| crystal | space group | method | average volume per atom [Å³ per atom] |
|---|---|---|---|
| Ga₂HgMnSr | P4/mmm, tetragonal | DFT (PBEsol) | 21.8 |